Simulation summary

Ca2YZn3 (P4/mmm); HISS; average DOS within approximately ±0.2 eV of the Fermi level 0.564 states/eV per atom
CaNbO₃ (R3c); hybrid DFT (HSE06); average DOS within approximately ±0.2 eV of the Fermi level 0.268 states/eV per atom